First-principles data

Formula & Space group & System & Theory & Lowest optical phonon at the zone centre (negative if imaginary) [cm⁻¹] \\
\hline
BaB$_2$ZrO$_6$ & #148 & - & r2SCAN meta-GGA & 74.95 \\
manganese zinc gallium silicide Mn$_4$Zn$_3$GaSi$_4$ & #38 & - & DFT (PBEsol) & 111.0 \\
delta-AuSn & P63/mmc & -1% uniaxial strain along [0001] & DFT (PBEsol) & 51.72 \\
Fr2AgGaF6 & Fm-3m, cubic & - & HSE06 hybrid DFT & 57.07 \\
ZrPt$_2$SSe$_5$ & #156 & - & rVV10 & 25.84 \\
PbHg$_3$TeSe$_3$ & #8 & - & DFT-LDA & 21.01 \\
Sc3Ru2Al & P4/mmm & - & PET-OMat-S (machine-learned potential) & 104.3 \\
K2ZnS2 & Ibam & - & DFT (PBEsol) & 87.08 \\